Compound  Functional  Remark  Log10 of an upper bound on the reaction probability per collision (100 °C, high-pressure limit)  Log10 of an upper bound on the reaction probability per collision (200 °C, high-pressure limit)  Log10 of an upper bound on the reaction probability per collision (300 °C, high-pressure limit)  Log10 of an upper bound on the reaction probability per collision (400 °C, high-pressure limit)
gas-phase ligand exchange ScCp2Cl + GeH4 → ScHCp2 + GeH3Cl  collision-limit rate theory on ωB97M-V//ωB97X-D3(BJ)  not checked against measurements; no saddle was found, and the real rate may be far lower  -20.0  -15.6  -12.8  -10.7